formula  space group  case  functional  remark  result  expt.
β-Si3N4  P63/m  interstitial As  DD-RSH-CAM  a lower state may be missing; the carriers may be the host's own; a charge may not be stable; this method missed its lab check  transition level above valence band (+3/+2) 0.56 eV; transition level below conduction band (+3/+2) 6.33 eV  -
monoclinic zirconia  -  Cl_O-F_O complex, global-minimum configuration found for each charge state  HSE06  its two charges lie on unlike sites or axes; not checked against measurements  transition level above valence band (+2/+1) 4.71 eV; pressure coefficient of the transition level's height above the valence band (+2/+1) 4 meV/GPa; pressure coefficient of the transition level's depth below the conduction band (+2/+1) -7 meV/GPa  -
CH3 on S's site in free-standing monolayer 2H-MoS2  -  -  HSE06  the same atoms are lower as another defect; such values missed their lab check  transition level above valence band (+1/0) 1.14 eV; transition level below conduction band (+1/0) 1.08 eV; transition level relative to the vacuum level (+1/0) -5.23 eV; transition level above valence band (0/-1) 2.09 eV; transition level below conduction band (0/-1) 0.13 eV; transition level relative to the vacuum level (0/-1) -4.29 eV  -
HfO2  Pca21  vacancy of Hf, net spin 1 μB at charge -3 and 0 μB at charge -4, in a metastable form at charge -4  HISS  one charge is never the lowest (negative U); this method missed its lab check  transition level above valence band (-3/-4) 2.53 eV; transition level below conduction band (-3/-4) 4.44 eV  -
3C-silicon carbide  -  La_C center  HSE06  a less sure level; less sure for a partly filled d or f shell; not checked against measurements  transition level above valence band (+3/+2) 1.02 eV; transition level below conduction band (+3/+2) 1.21 eV  -
Si on Mo's site in free-standing monolayer MoSi2N4  -  -  HSE06  such values missed their lab check  transition level above valence band (+1/0) 0.13 eV; transition level below conduction band (+1/0) 2.15 eV; transition level relative to the vacuum level (+1/0) -5.66 eV; transition level above valence band (0/-1) 1.02 eV; transition level below conduction band (0/-1) 1.26 eV; transition level relative to the vacuum level (0/-1) -4.77 eV  -
h-BN  P63/mmc  Si on B's site  HSE06  a charge may not be stable; the host's gap may be too narrow; this method missed its lab check  transition level above valence band (+1/0) 3.67 eV; transition level below conduction band (+1/0) 1.85 eV; transition level above valence band (0/-1) 3.68 eV; transition level below conduction band (0/-1) 1.83 eV  BN (hexagonal, P63/mmc): defect level below the conduction band 1.2 eV (film, for Si, donor, measured above 700 K, temperature-dependent resistivity)
F adsorbed on free-standing monolayer 1T-SnSe2  -  -  r²SCAN+rVV10 with spin–orbit coupling  the same atoms are lower as another defect; such values missed their lab check  transition level above valence band (+2/+1) -0.36 eV; transition level below conduction band (+2/+1) 1.44 eV; transition level relative to the vacuum level (+2/+1) -6.65 eV; transition level above valence band (+1/0) 0.36 eV; transition level below conduction band (+1/0) 0.72 eV; transition level relative to the vacuum level (+1/0) -5.94 eV  -
Nb on Hf's site in free-standing monolayer 1T-HfSe2  -  -  rev-vdW-DF2  such values missed their lab check  transition level above valence band (+1/0) 0.17 eV; transition level below conduction band (+1/0) 0.40 eV; transition level relative to the vacuum level (+1/0) -5.52 eV; transition level above valence band (0/-1) 0.50 eV; transition level below conduction band (0/-1) 0.07 eV; transition level relative to the vacuum level (0/-1) -5.19 eV  -
alpha-aluminum fluoride  -  Zr_Al center  DD-RSH-CAM  less sure for a partly filled d or f shell; the host's gap may be too wide; this method missed its lab check  transition level above valence band (+1/0) 10.52 eV; transition level below conduction band (+1/0) 5.00 eV; transition level above valence band (0/-1) 13.18 eV; transition level below conduction band (0/-1) 2.34 eV; transition level above valence band (-1/-2) 14.01 eV; transition level below conduction band (-1/-2) 1.51 eV  -
InGaZnO4  P2/m  Rh on Ga's site, with its cations ordered, in its lowest form at each charge  DD-r²SCAN  not checked against measurements  transition level above valence band (+1/0) 1.88 eV; pressure coefficient of the transition level's height above the valence band (+1/0) -4 meV/GPa; pressure coefficient of the transition level's depth below the conduction band (+1/0) 27 meV/GPa  -
B-Ta2O5  C2/c  Be on Ta's site  HSE06  a charge may not be stable; the host's gap is unsure  transition level above valence band (+2/+1) 1.35 eV; transition level below conduction band (+2/+1) 3.41 eV; transition level above valence band (+1/0) 1.44 eV; transition level below conduction band (+1/0) 3.32 eV  -
c-silicon  -  Os_i center, total spin moment of 1 μB in the +1 charge state and 2 μB in the 0 charge state  HISS  this method missed its lab check  transition level above valence band (+1/0) 0.50 eV; transition level below conduction band (+1/0) 0.92 eV  Si (Fd-3m): defect level above the valence band 0.3 eV (for Os, donor, interstitial (uncertain)), defect level above the valence band 0.3 eV (for Os, donor, probably interstitial)
S on Hf's site in free-standing monolayer 1T-HfS2  -  -  rev-vdW-DF2  such values missed their lab check  transition level above valence band (+2/0) -0.67 eV; transition level below conduction band (+2/0) 1.90 eV; transition level relative to the vacuum level (+2/0) -7.19 eV; transition level above valence band (0/-2) 1.33 eV; transition level below conduction band (0/-2) -0.10 eV; transition level relative to the vacuum level (0/-2) -5.19 eV  -
hexagonal gallium nitride  -  Ba_Ga center  r²SCAN with HSE06 band edges  the host's gap may be too narrow; this method missed its lab check  transition level above valence band (+1/0) 0.68 eV; transition level below conduction band (+1/0) 2.54 eV; transition level above valence band (0/-1) 1.20 eV; transition level below conduction band (0/-1) 2.02 eV  -
w-aluminum nitride  -  V_N center, global-minimum configuration found for each charge state  r2SCAN  not checked against measurements  transition level above valence band (+1/0) 3.62 eV; pressure coefficient of the transition level's height above the valence band (+1/0) 0 meV/GPa; pressure coefficient of the transition level's depth below the conduction band (+1/0) 42 meV/GPa  -
Cu interstitial in a-GeS2  -  cell average, taking the minimum-energy configuration from each cell  HSE06 on r²SCAN geometries  not checked against measurements; a learned potential made the glass; the guest binds to a flaw of the glass in some cells; a charge between them is left out, as it didn't stay on the guest  transition level above valence band (+1/-1) 0.96 eV  -
monoclinic HZO (HfZrO4)  Pc  W_Hf-V_Zr complex, ordered phase of the alloy, minimum-energy defect configuration at each q  HSE06  not checked against measurements  transition level above valence band (-2/-3) 3.60 eV; pressure coefficient of the transition level's height above the valence band (-2/-3) -6 meV/GPa; pressure coefficient of the transition level's depth below the conduction band (-2/-3) 17 meV/GPa  -
interstitial Fe inside the layer in free-standing monolayer 2H-MoTe2  -  -  r²SCAN+rVV10 with spin–orbit coupling  such values missed their lab check  transition level above valence band (0/-1) 1.11 eV; transition level below conduction band (0/-1) -0.08 eV; transition level relative to the vacuum level (0/-1) -3.83 eV; transition level above valence band (-1/-2) 1.84 eV; transition level below conduction band (-1/-2) -0.80 eV; transition level relative to the vacuum level (-1/-2) -3.11 eV  -
diamond-cubic germanium  -  Cu_Ge center, global-minimum configuration found for each charge state  r2SCAN  the spin is unsure  transition level above valence band (-1/-2) 0.26 eV; pressure coefficient of the transition level's height above the valence band (-1/-2) 14 meV/GPa; pressure coefficient of the transition level's depth below the conduction band (-1/-2) 32 meV/GPa  Ge (Fd-3m): defect level above the valence band 0.33 eV (for Cu, second acceptor level, Cu2-)
Ti adsorbed on free-standing monolayer 1T-PtS2  -  -  HSE06  one charge is never the lowest in HSE06 (negative U); such values missed their lab check  transition level above valence band (+2/+1) 0.51 eV; transition level below conduction band (+2/+1) 2.18 eV; transition level relative to the vacuum level (+2/+1) -6.50 eV  -
cubic BAs  F-43m  Ta on B's site  r²SCAN with HSE06 band edges  spin-orbit coupling matters here, and is left out; less sure for a partly filled d or f shell; a charge may not be stable  transition level above valence band (+2/+1) 0.20 eV; transition level below conduction band (+2/+1) 1.63 eV; transition level above valence band (-1/-2) 1.82 eV; transition level below conduction band (-1/-2) 0.01 eV  -
tetragonal rutile tin dioxide  -  Gd_Sn center  DD-RSH-CAM  a lower state may be missing; the host's gap may be too wide; this method missed its lab check; 4f levels left out  transition level above valence band (0/-1) 1.78 eV; transition level below conduction band (0/-1) 2.36 eV  -
oxygen interstitial defect in a-In-Ga-O, In/Ga = 3/1  -  peroxo species when q = 0, r(O–In) = 2.13, 2.32, 2.38 Å and, for the partner atom, r(O′–In) = 2.14, 2.15 Å  HSE06  a learned potential made the glass; not checked against measurements, and a related check on crystals missed; one site in one model; includes a lasting rearrangement of the glass  transition level above valence band (0/-2) 1.40 eV  -